Computed values

## pristine RuAl(110), surface Ru atom (bonded to 6 Al and 4 Ru, and to Cl of the adsorbate; 0.2 Å above the adsorbate-free surface's top heavy atom; one of 3 alike) beside intact adsorbed SnCl4, at a coverage of 1.00/nm²
RPBE ΔSCF on r²SCAN+rVV10 geometries results
remark: its lab check passed, but had no case like this; partly dissociated, with a bond stretched by over 18%; at best metastable, as a reacted form is lower
ruthenium 3d5/2 core-electron binding energy shift (ΔCEBE) from the same level in the substrate: 0.16 eV